{"formula": "a-InGaZnO4 (cooling rate 270 K/ps)", "case": "In atom (bonded to 6 O at 2.02 to 2.37 Å), defect-free, quenched sample 3", "xc": "HSE06 on r²SCAN geometries", "remark": "such values missed their lab check, which had only other elements; a learned potential made the glass", "quadrupole coupling constant C_Q of ¹¹⁵In [MHz]": -242}
{"formula": "amorphous SiO2 surface with an OH density of 4.1 nm⁻²", "case": "reaction Mo(CO)6 → Mo(CO)5* + CO at a full inhibitor layer of butylphosphonic acid (bound by BuPO3H2 + OH* → PC4H10O3* + H2O; 3.4 per nm²), 1.45 nm² cell, gas at 10 Pa", "xc": "transition-state theory on optB88-vdW//r²SCAN+rVV10", "remark": "not checked against measurements; from a constrained structure, not a true saddle; one patch of a glass that a learned potential made; the slab has a lower form; with estimated vibrations", "base-10 logarithm of the per-site net rate in s⁻¹ at 150 °C, assuming no competing reactions": -18.8, "base-10 logarithm of the per-site net rate in s⁻¹ at 250 °C, assuming no competing reactions": -15.3, "base-10 logarithm of the per-site net rate in s⁻¹ at 350 °C, assuming no competing reactions": -12.9}